DFT results

| compound | symmetry | method | result |
|---|---|---|---|
| K2CuAs | Cmcm | HSE | computed band gap 1.9 eV |
| SmAgSe2 | P3m1 | r2SCAN+rVV10 | electron mass in the lightest direction 0.66 mₑ; electron mass in the heaviest direction 2.22 mₑ; density-of-states mass of the electrons 2.46 mₑ; electrons' distance to the next band at their edge 1.96 eV; electrons' least distance to the next band, among the states near their edge 0.68 eV; hole mass in the lightest direction 0.68 mₑ |